First-principles data

With HISS, we obtain for the zirconium-vacancy pair (Zr_Hf–V_O) in monoclinic HfO2 (P21/c) (4-fold Hf-coordinated O site, mean distance 2.20 Å, total magnetic moment 0 μB for q = 0 and 1 μB for q = -1) (remark: the host also self-traps holes; such values missed their lab check) an emission width at 0 K (hole capture at charge -1) of 0.50 eV.